Computed values

- WSeTe, neutral Te vacancy defect in a sheet, supercell of 36 atoms: r²SCAN (remark: doubtful) IP 5.04 eV
- TiO2, (110) film, thickness ≈ 13 Å: PBE IP 7.32 eV
- ordered InSe0.5S0.5 (space group R3m), sheet, 1L nanosheet: r2SCAN+D3(BJ) (remark: doubtful) IP 6.52 eV
- thortveitite-type Cd2V2O7, (110) face, t_film = 16.3 Å: PBE IP 7.13 eV